Computed values

compound; symmetry; method; result
hexagonal IrO3; P6322, hexagonal; r2SCAN meta-GGA; "imaginary part of the dielectric constant due to interband transitions at 0.5 eV 55; imaginary part of the dielectric constant due to interband transitions at 0.75 eV 58; imaginary part of the dielectric constant due to interband transitions at 1 eV 34; imaginary part of the dielectric constant due to interband transitions at 1.25 eV 20; imaginary part of the dielectric constant due to interband transitions at 1.5 eV 16; imaginary part of the dielectric constant due to interband transitions at 2 eV 11"
tetragonal SnLa4S3; I4/mmm, tetragonal; r²SCAN+rVV10; "imaginary part of the dielectric constant due to interband transitions at 3 eV 5.6; imaginary part of the dielectric constant due to interband transitions at 5 eV 5.5"